Computed values

pristine Cu(100), ordered monolayer of the phosphonic acid C12H11O3P (R-PO(OH)2 → RPO3H* + ½ H2, R = biphenyl-4-yl), 5.26 molecules per nm², 2 per cell | BEEF-vdW on rev-vdW-DF2 geometries (remark: not checked against measurements) | φ (uncoated substrate) 4.74 eV